Simulation summary

At the CCSD(T)//ωB97X-D3(BJ) level, the gas-phase EI fragmentation Ga(OSiH3) + e⁻ → [SiH3O]⁺ (rearrangement ion) + Ga + 2e⁻ (remark: not checked against measurements) shows a reaction threshold energy from thermochemistry at 0 K of 11.26 eV. At the B2GP-PLYP-D3(BJ)//ωB97X-D3(BJ) level, the gas-phase dissociative ionization e⁻ + ZrCpH3 → ZrH3⁺ + Cp + 2 e⁻ (remark: not checked against measurements) shows a reaction threshold energy from thermochemistry at 0 K of 12.29 eV.